Calculated properties

When V migration by the vacancy mechanism in Zr [P63/mmc] (on Zr's site, paired with a vacancy of Zr) is calculated with RPBE on r2SCAN geometries (remark: the same calculation in r2SCAN missed its lab check on differences between solutes), the diffusion activation energy at the equilibrium vacancy concentration is 2.66 eV and the activation energy for diffusion with a frozen-in vacancy concentration is 0.61 eV.
We ran HSE06 on r2SCAN geometries on an O atom (bonded to 2 Ga and 2 Zn; 3.07 Å from the defect) at an O vacancy holding two H (charge +2; as one H on metal and a hydroxyl; the missing O was bonded to 2 Ga and 1 Zn; nearest metals Ga at 1.6 Å, Zn at 2.7 Å, Ga at 2.8 Å, Ga at 2.8 Å and Ga at 3.1 Å) in amorphous indium gallium zinc oxide with an atomic ratio of In:Ga:Zn = 1:2:1 (remark: such values missed their lab check; a learned potential made the glass) and found that its electric quadrupole coupling constant C_Q of the O-17 nucleus is 4.27 MHz.
We ran r2SCAN on a Zn atom (neighbours O at 1.89, 1.97 and 2.06 Å; H at 1.60 Å; nearest metal Zn at 2.80 Å; 1.6 Å from the defect) at interstitial H (charge -1; as H on metal; nearest metals Zn at 1.6 Å, In at 2.0 Å, Zn at 2.4 Å, Zn at 2.7 Å and Zn at 3.1 Å) in amorphous indium zinc oxide with an atomic In:Zn ratio of 1:1 (remark: such values missed their lab check; a learned potential made the glass; usually not the lowest form at this charge; includes a lasting rearrangement of the glass; the sign means little, as η is near 1) and found that its C_Q (e²qQ/h) of ⁶⁷Zn is -19.0 MHz and its quadrupolar asymmetry is 0.95.
We ran HSE06 on r2SCAN geometries on a Zn atom (bonded to 4 O; 3.48 Å from the defect) at an O vacancy with one H 2.8 Å away (charge -1; as H on metal; the missing O was bonded to 2 Ga and 1 Zn; the metals nearest to the vacant site are Ga at 1.5 Å, Zn at 1.9 Å, Ga at 2.1 Å, Zn at 3.3 Å and Ga at 3.4 Å) in amorphous Ga-Zn oxide (Ga:Zn = 1:1) (remark: such values missed their lab check; a learned potential made the glass; metals trap two of the electrons) and found that its C_Q (e²qQ/h) of ⁶⁷Zn is 24.9 MHz.
We ran r2SCAN on HSE06 geometries on N on O's site next to interstitial Cu in alpha-Al2O3 [R-3c] (charge +3, spin 3/2, about C1 symmetry, nucleus: O with 4 Al at 1.89 to 2.17 Å and 1 Cu at 1.93 Å, 2.75 Å from the atom with the most spin) and found that its spin density integrated over the atom's Voronoi cell is 0.161 electrons.
When an Al atom (bonded to 4 O at 1.68 to 1.77 Å; 3.4 Å from the defect's centre; 1.5 Å into the amorphous Al2O3 from the interface) at In on Al's site (charge 0; 0.9 Å into the amorphous Al2O3 from the interface) in a stack of amorphous Al$_2$O$_3$ film on amorphous InGaZn$_4$O$_7$ is calculated with PBEsol ΔSCF on HSE06 geometries (remark: atoms' shifts narrowly missed their lab check; one small model of the interface; the frozen core made Al's shifts 12% off in test molecules), the change in the same atom's Al 2p binding energy on introducing the defect is -0.26 eV, the contribution of initial-state effects to the aluminum 2p XPS shift compared with the same atom without the defect is -0.22 eV and the Al 2p ΔBE, final-state part (with defect minus without, same atom) is -0.04 eV.
When the reaction H$_2$O* → OH* + H* on Rh(211) precovered with 1.7 hfac per nm² (1.78 nm² cell, hfac: hexafluoroacetylacetonate) is calculated with r2SCAN+rVV10//rev-vdW-DF2 (remark: not checked against measurements; the layer rearranges into a lower form than its reference; the layer has a lower arrangement that the search missed; the search may have missed a lower arrangement of the layer; the slab's lower magnetic state isn't used), the surface reaction energy ΔE, each adsorbate in its own cell is -0.14 eV.
We ran HSE06 on r2SCAN geometries on a Ga atom (bonded to 4 O; 3.90 Å from the defect) at an O vacancy (charge +2; the missing O was bonded to 3 Ga; nearest metals Ga at 1.6 Å, Ga at 2.0 Å, Ga at 2.1 Å, Ga at 3.6 Å and Ga at 3.6 Å) in amorphous-phase Ga$_2$O$_3$ (remark: such values missed their lab check; a learned potential made the glass; includes a lasting rearrangement of the glass; the sign means little, as η is near 1) and found that its ⁷¹Ga quadrupolar coupling constant C_Q is 10.0 MHz.
When the first saddle point for oxidation of the Si-Ge bond of Si(GeH$_3$)(OH)$_2$-GeH$_3$, a cluster model of SiGe, by H$_2$O$_2$ in water (4 further explicit waters, etchant at 1 mol/L, multistep oxidation; at this point: Si-O forms and H transfer) is calculated with ωB97M-V/SMD//B3LYP-D4, the WBI of the Si–Ge bond to the leaving group is 0.87, the partial charge on the central Si from IAO population analysis is 1.15 e, the IAO charge q(Ge) of the leaving atom is 0.14 e and the Wiberg bond order of the Si–O bond being formed is 0.38.
We ran r2SCAN molecular dynamics on the W knock-on in tungsten selenide WSe$_2$ (2H polytype, bonded to 6 Se, 150-atom cell at 0 K, at r2SCAN+rVV10's lattice, kicked about 3° off [10-10], 65° from pointing at a bonded neighbour, on a line that passes 1.5 Å from the W atom 2.9 Å ahead, one trajectory after a recoil of 29.7 eV) and found that its PKA displacement magnitude Δr(t = 9.12 fs) is 0.50 Å, its PKA displacement magnitude Δr(t = 13.35 fs) is 0.73 Å, its PKA displacement magnitude Δr(t = 20.03 fs) is 1.06 Å, its PKA displacement magnitude Δr(t = 29.56 fs) is 1.50 Å, its PKA displacement magnitude Δr(t = 44.22 fs) is 2.04 Å and its PKA displacement magnitude Δr(t = 65.75 fs) is 2.43 Å.
When an unsupported (111) nanosheet comprising 5 cationic layers of c-ZrO$_2$ (Fm-3m) (with 2 × (O replaced by 2 F) on each face per 45 Å² cell) is calculated with r2SCAN+rVV10 (remark: not checked against measurements; the film left that phase as it relaxed, and what it became depends on the search; the bare film was held to its symmetry), the total-energy change per oxygen atom of the bare film replaced by 2 F, with uptake of HF and release of H$_2$O (exothermic if negative) is -2.406 eV.
When antiparallel bilayer HfS$_2$ sliding from AbC AcB to AbC BaC stacking (at +2% biaxial strain, sites lettered from the bottom, anions in capitals) is calculated with rev-vdW-DF2 (remark: not checked against measurements), the interlayer shear strength is 245 MPa.
When polar orthorhombic (Pca21) HfO$_2$ with La on 6.25% of the cation sites and compensating vacancies on 1.56% of the O sites ((111) film at +2% biaxial strain, one quasi-random Hf30La2O63 cell, uniform polarization reversal with oxygen crossing the cation planes, through Pbcm) is calculated with r2SCAN+rVV10, the mean displacement of the anion sublattice relative to the cation sublattice is 0.749 Å and the Z* of an anion averaged over its travel is -2.04 e.
When the transition state of the gas-phase oxidative addition RhCp + PH3 → RhH(PH2)Cp (triplet path, step 2 of 2) is calculated with ωB97X-D3(BJ), the r_P–H (bond cleaved in the reaction) is 2.05 Å, the bond order (Mayer) of the P–H bond broken on going from reactants to products is 0.28, the r_Rh–P (bond formed during the reaction) is 2.21 Å, the Mayer bond order of the new Rh–P bond made by the reaction is 1.00, the r_Rh–H (bond formed during the reaction) is 1.59 Å and the Mayer bond order of the new Rh–H bond made by the reaction is 0.68.
When an ordered monolayer of the phosphonic acid C12H11O3P (R-PO(OH)2 → RPO3H* + ½ H2, R = biphenyl-4-yl) on clean Ni(111) (3.85 molecules per nm², 2 per cell) is calculated with BEEF-vdW on rev-vdW-DF2 geometries (remark: not checked against measurements), the energy change per molecule on reaction of the gas with the uncoated surface (negative if energy is released) is -1.51 eV and the WF of the uncoated surface is 5.28 eV.
We ran PW6B95-D3(BJ)//ωB97X-D3(BJ) on the reactant complex of the gas-phase ligand exchange Rh(CH3)Cl2 + Al(CH3)3 → Rh(CH3)2Cl + Al(CH3)2Cl (triplet) (remark: not checked against measurements) and found that its relative enthalpy at 298 K (vs. separated reactants) is -58.1 kJ/mol.